| formula | symmetry | functional | remark | mixing energy relative to HfWO5 and HfMoO5 in the Pmc21 structure [meV/atom] |
|---|---|---|---|---|
| Hf2MoWO10 | Pm | r2SCAN | doubtful: the cell and its end members may not have kept one structure | 0.866 |